Computed values

## Ca$_{2}$WO$_{5}$ in C2
GGA-PBEsol results
ΔH$_{f}$: -2.77 eV/atom

## Pd$_{6}$SnSb$_{2}$ in P$\bar{6}$2m
r²SCAN results
ΔH$_{f}$: -0.46 eV/atom

## CsRbPtBi$_{2}$ in Cmcm
DFT-LDA results
remark: doubtful: it includes the strain energy of another functional's geometry
ΔH$_{f}$: -0.36 eV/atom

## Cd$_{2}$SnSe$_{4}$ in I$\bar{4}$
r²SCAN results
ΔH$_{f}$: -0.60 eV/atom

## CaTcF$_{6}$ in Fm$\bar{3}$m
SevenNet-l3i5 (machine-learned potential) results
ΔH$_{f}$: -2.88 eV/atom

## Pt4Ag2Se3S3 in P3m1
SOGGA results
ΔH$_{f}$: -0.30 eV/atom

## Sr$_{2}$Sc$_{2}$O$_{5}$ in C2/m
DFT-LDA results
remark: doubtful: it includes the strain energy of another functional's geometry
ΔH$_{f}$: -3.49 eV/atom

## Mg$_{4}$Rh$_{2}$PtAu in R$\bar{3}$m
r²SCAN results
ΔH$_{f}$: -0.66 eV/atom

## ordered Nb$_{3}$Te$_{0.5}$Se$_{0.5}$ in Pm$\bar{3}$
r²SCAN results
ΔH$_{f}$: -0.21 eV/atom

## Nb$_{2}$Cu in P4/nmm
HSE results
remark: doubtful: it includes the strain energy of another functional's geometry
ΔH$_{f}$: 0.06 eV/atom

## Sb2Te5 in C2/m
r2SCAN+D3(BJ) results
ΔH$_{f}$: 0.02 eV/atom

## Cu$_{4}$In$_{4}$TeSe$_{3}$S$_{4}$ in P1
vdW-DF2 results
ΔH$_{f}$: -0.48 eV/atom

## Ti$_{3}$Ru in Immm
HSE results
remark: doubtful: it includes the strain energy of another functional's geometry
ΔH$_{f}$: -0.49 eV/atom

## La3CuSiS7 in P63
SevenNet-l3i5 (machine-learned potential) results
ΔH$_{f}$: -1.66 eV/atom

## MgSO$_{4}$ in I4$_{1}$/amd
r²SCAN results
ΔH$_{f}$: -2.06 eV/atom
experiment: MgSO4 (orthorhombic): formation enthalpy -1278.2 kJ/mol, or -2.2079 eV/atom (298 K)

## In2SeS in Pmn21
HSE results
ΔH$_{f}$: -0.60 eV/atom

## Pt$_{3}$Pd in P6$_{3}$/mmc
DFT-LDA results
remark: doubtful: it includes the strain energy of another functional's geometry
ΔH$_{f}$: 0.05 eV/atom

## LaVNiP$_{2}$ in I$\bar{4}$m2
PET-OMat-S (machine-learned potential) results
ΔH$_{f}$: -1.00 eV/atom

## Ca4N2BrI in R-3m
r²SCAN results
ΔH$_{f}$: -1.56 eV/atom

## Ga$_{2}$BP$_{3}$ in Cm
HSE results
remark: doubtful: it includes the strain energy of another functional's geometry
ΔH$_{f}$: -0.32 eV/atom

## Ru8CoRhNi6 in Cm
GGA-PBEsol results
ΔH$_{f}$: 0.15 eV/atom

## Ti$_{8}$C$_{3}$P$_{2}$N$_{3}$ in P$\bar{3}$m1
r2SCAN+SOC results
ΔH$_{f}$: -1.42 eV/atom

## KCNSe in P2$_{1}$/c
DFT-LDA results
remark: doubtful: it includes the strain energy of another functional's geometry
ΔH$_{f}$: -0.28 eV/atom

## Cu2SiSe3 in Cc
DFT-LDA results
remark: doubtful: it includes the strain energy of another functional's geometry
ΔH$_{f}$: -0.16 eV/atom